r2SCAN predicts that WMnIr2 (I4/mmm) has an unscreened Drude ħω_p of 4.66 eV, a minimum principal-axis bare plasma energy ħω_p,min of 4.09 eV, an αs (opaque sample) of 39 %, a visible transmittance T_vis at a film thickness of 10 nm of 12 %, a width of the energy range where the principal components of Re ε differ in sign of 0.00 eV and a mean imaginary dielectric constant ε₂ due to interband transitions at wavelengths of 800 to 2500 nm of 40. r2SCAN predicts that BaSn2O3 (Pnn2) has an O 2p orbital occupancy per atom of 5.1 and a VBM-referenced center of mass of the occupied O 2p partial DOS of -3.48 eV. r2SCAN predicts that V4SnC2Se (P-6m2) has a V–C nearest-neighbor distance of 2.05 angstrom, a V–Se nearest-neighbor distance of 2.56 angstrom and a V–Sn nearest-neighbor distance of 2.90 angstrom. r2SCAN gives Ca2Ir2Zn (Immm) a D(EF) with spin-orbit interaction of 0.49 per eV per atom and a cohesive energy including spin-orbit coupling of 4.17 eV per atom. r2SCAN predicts that La2HfZrPt2 (Ibam) has an E_form of -0.9 eV per atom. r2SCAN+rVV10 predicts that Y8BTe4S3 (R-3m) has an Y 4d partial density of states at the Fermi level per eV per Y atom of 0.48, a B 2p partial density of states at the Fermi level per eV per B atom of 0.090, a Te 5s partial density of states at the Fermi level per eV per Te atom of 0.004, a Te 5p partial density of states at the Fermi level per eV per Te atom of 0.067 and a S 3p partial density of states at the Fermi level per eV per S atom of 0.041. r2SCAN gives Ca3Au4Zn7 (C2/m) a Drude plasma frequency of 4.76 eV, a √⟨v_F²⟩ of 6.72 ×10⁵ m/s, an electrical resistivity times electron MFP of 15.8 ×10⁻¹⁶ Ω m², a minimum plasma frequency of 4.07 eV, a maximum Drude plasma frequency of 5.50 eV and a resistivity × MFP along the best axis of 11.8 ×10⁻¹⁶ Ω m². r2SCAN gives CuInSb2S5 (Cmc21) a density of 4.82 g/cm^3. r2SCAN predicts that La3Rh4In4 (Immm) has a spectral reflectance R(λ) at 450 nm of 55 %, a spectral reflectance R(λ) at 550 nm of 56 %, a spectral reflectance R(λ) at 633 nm of 56 % and a spectral reflectance R(λ) at 650 nm of 57 %. r2SCAN shifted to the HSE06 gap gives AgB3O5 (Pna21) a n∞ of 1.76, a clamped-ion dielectric permittivity ε(∞) of 3.11, a n(589 nm) of 1.79, a long-wavelength Δn of 0.046, a birefringence Δn at 589 nm of 0.046 and an Abbe number (νd) of 48. r2SCAN+U+rVV10 predicts that Rb2CoI5 (I4mm) has a magnetic moment at the Co site of 2.41 μ_B. r2SCAN+rVV10 predicts that Rb3KAu2Sb2 (Pm) has a CBM effective mass of 0.41 m_0. r2SCAN predicts that Zr2Rh3Ir3 (Pmmm) has a width of the energy range where the principal components of Re ε differ in sign of 0.00 eV and a mean imaginary dielectric constant ε₂ due to interband transitions at wavelengths of 800 to 2500 nm of 40. r2SCAN+rVV10 gives CsLiThTe3 (Cmcm) an energy spacing of the two uppermost valence bands of 0.00 eV. HSE06 gives Sr2PbI6 (C2/m) a calculated energy band gap of 3.6 eV. r2SCAN predicts that TiV2Ir (Ama2) has a density of 10.1 g/cm^3.